Q: What does optPBE-vdW give for gallium on the zinc site (GaZn) in BaO₇P₂Zn (P-1) (1/4 substitution)?
A: The total magnetic moment per cell is 1 Bohr magnetons and the maximum atom-resolved spin moment is 0.436 Bohr magnetons.

Q: What does GGA-PBEsol give for a neutral niobium-on-tungsten antisite (NbW) in Nb₂P₄TaW (Pmm2) (calculated in a cell of 32 atoms)?
A: The DOS within ~0.4 eV of E_F is 0.313 states/eV per atom.

Task: estimate the HSE result for the neutral helium interstitial (Heᵢ) in CoSiTa₄ (P4/mcc) (24 atoms per supercell, pure elements as reference) (remark: doubtful: it includes the strain energy of another functional's geometry).
Answer: defect formation enthalpy ΔH_f 3.96 eV

Q: What does GGA-PBEsol give for a (110)-oriented AlRh₂Ta surface (P4/mmm) (4.1 Å thick film)?
A: The E_vac − E_F is 4.53 eV.

Q: What does r²SCAN give for bromine on the tellurium site (BrTe) (site 1 of 2) in GeP₃Te₄Y₈ (R-3m) (1/8 substitution)?
A: The DOS within ~0.4 eV of E_F is 0.338 states/eV per atom.

Q: What does GGA-PBEsol give for a neutral nitrogen vacancy defect (VN) in HfNZr₂ (Immm) (36 atoms per supercell, pure elements as reference)?
A: The defect formation enthalpy ΔH_f is 4.55 eV.

Q: What does GGA-PBEsol give for a neutral Mn-on-Ca antisite in a sheet of Ca2MnI6 (36-atom cell)?
A: The electron affinity χ is 4.11 eV.

Q: What does GGA-PBEsol give for the (010) surface of VW2Si6 (Immm) (3.9 Å film)?
A: The DOS within ~0.2 eV of E_F is 1.156 states/eV per atom, the spin polarization near the Fermi level is 11.22 % and the maximum atom-resolved spin moment is 0.773 Bohr magnetons.

Task: estimate the GGA-PBEsol result for nickel on the gold site (NiAu) in AuInPtY (F-43m) (1/8 substitution).
Answer: ΔE_sub 0.66 eV

Task: estimate the r²SCAN result for Cu6BiAsS8 (F-43m).
Answer: density 4.967 g/cm^3, nearest-neighbor distance averaged over all atoms 2.297 Å, unit-cell edge length a 10.72 Å, average nearest-neighbor distance around As (CN = 4) 2.369 Å and average nearest-neighbor distance around Bi (CN = 4) 2.549 Å

Q: What does r²SCAN give for the (11-20) surface of NaTl2CrCl6 (P-3m1) (10.3 Å film)?
A: The magnetization M is 0.30 μB per atom.

Q: What does OFR2 give for ordered Hg₀.₅Mg₀.₂₅Zn₀.₂₅Se (I-4)?
A: The theoretical band gap is 0.59 eV.